DFT results

Task: estimate the rev-vdW-DF2 result for the band of the bend of CH bonded to two C and Mo (mixed with the C-C stretch of CH bonded to two C and Mo; the highest in wavenumber of 6 such; one mode per cell) at the reacting site after the step aniline → NHPh* + H* (aniline dissociates at a bond to H) on uncovered (110) face of molybdenum (1.1 nm² supercell) (remark: such values missed their lab check in r2SCAN+rVV10; the product may have lower forms).
Answer: harmonic wavenumber 1338 cm-1

Task: estimate the rev-vdW-DF2 result for the band of the O-H stretch of weakly hydrogen-bonded OH bonded to Si (the lower in wavenumber of 2 such; one mode per cell) at the reacting site before the step O-SiMe3* + AlMe3 → O-AlMe2* + SiMe4 (earlier: SiMe3(NMe2) binds at O-H and loses NMe2 as HNMe2) on α-cristobalite SiO2(101) surface with 4.9 single silanol groups per nm² (1.6 nm² supercell) (remark: such values missed their lab check in r2SCAN+rVV10).
Answer: harmonic wavenumber 3542 cm-1

Q: What does rev-vdW-DF2 give for the band of the N-H stretch of weakly hydrogen-bonded NH bonded to two Si (one mode per cell) at the reacting site after the step N-H* + Hf(OMe)4 → N-Hf(OMe)3* + MeOH on β-Si3N4(0001) with 6.0 NH2/nm² and 6.0 NH/nm² (1.5 nm² supercell) (remark: such values missed their lab check in r2SCAN+rVV10; the product may have lower forms)?
A: The harmonic wavenumber is 3369 cm-1.

Task: estimate the DFT (r2SCAN) result for the carbon-tungsten pair (CO–WHf) in ordered Hf0.5Zr0.5O2 (Pc) (polar orthorhombic phase, Hf and Zr in alternate (001) planes, charge 0, at a 3-fold site of O, C1 symmetry, local vibrational mode: the only one, mainly a stretch of W-C) (remark: its lab check passed, but had no case like this).
Answer: harmonic wavenumber 1078 cm-1 and harmonic wavenumber (¹³C in place of ¹²C at the defect's C) 1039 cm-1

Task: estimate the DFT (PBEsol) result for the band of the Si-C stretch of CH3 bonded to Si (one mode per cell) at the reacting site after the step SiH3CH3(g) → SiH2CH3* + H* (at the two atoms of one dimer (bare Si and bare Si)) on clean Si(001)-(2×1) surface (2.4 nm² supercell) (remark: the product may have lower forms).
Answer: harmonic wavenumber 697 cm-1

Task: estimate the r²SCAN+rVV10 result for the band of the rock of CH3 bonded to Si (mixed with the antisymmetric Si-C stretch of CH3 bonded to Si; the 2nd highest in wavenumber of 3 such; 2 modes per cell) at the reacting site after the step SiMe3Cl → SiMe3* + Cl* on bare monoclinic HfO2(-111) (1.3 nm² cell) (remark: such values missed their lab check in r2SCAN+rVV10; the product may have lower forms).
Answer: harmonic wavenumber (intensity-weighted mean) 753 cm-1 and harmonic wavenumber with D in place of H 620 cm-1

Task: estimate the r²SCAN+rVV10 result for the band of the antisymmetric Ru-C stretch of C bonded to O and Ru (mixed with the skeletal bend at Ru bonded to six C and O; rock of CH3 bonded to C; the lower in wavenumber of 2 such; one mode per cell) at the reacting site after the step Ru(dmbd)(CO)3 → Ru(dmbd)(CO)2* + CO (dmbd = 2,3-dimethylbutadiene) on hydroxylated α-Al2O3(0001), with 15.3 bridging OH per nm² (1.4 nm² cell) (remark: such values missed their lab check in r2SCAN+rVV10; the product may have lower forms).
Answer: harmonic wavenumber 465 cm-1

Q: What does r²SCAN+rVV10 give for a gain peak (mostly the antisymmetric C-H stretch of CH3 bonded to Al) in the infrared difference spectrum (after less before, reacting groups only, field normal to the surface, 20 cm-1 line width) of the step AlMe3 → AlMe2* + Me* on Ru(0001) with a (2×2) O adlayer at quarter-monolayer coverage in hcp hollows (1.0 nm² supercell) (remark: such values missed their lab check in r2SCAN+rVV10; the product may have lower forms)?
A: The harmonic wavenumber is 3082 cm-1.

Task: estimate the DFT (PBEsol) result for the band of the wag of CH2 bonded to C and two Rh (one mode per cell) at the reacting site before the step Et* + H* → C2H6 (earlier: C2H6 dissociates at a bond to H) on uncovered (111) face of rhodium (1.0 nm² supercell) (remark: such values missed their lab check in r2SCAN+rVV10).
Answer: harmonic wavenumber 1164 cm-1

Task: estimate the DFT (PBEsol) result for the band of the symmetric Si-Cl stretch of Cl bonded to Si (mixed with the skeletal bend at Si bonded to Cl, two O and Si; one mode per cell) at the reacting site after the step O-H* + O-Si(SiCl3)Cl2* → (O)2Si(SiCl3)Cl* + HCl (earlier: Si2Cl6 binds at O-H and loses Cl as HCl; SiCl3 = trichlorosilyl) on amorphous InGaZnO4 with a surface OH density of 6.9 nm⁻² (1.2 nm² supercell) (remark: such values missed their lab check in r2SCAN+rVV10; one small patch, and a learned potential made the glass; another conformer than in r2SCAN+rVV10; the product may have lower forms; less sure, as it couples to atoms that were held).
Answer: harmonic wavenumber 413 cm-1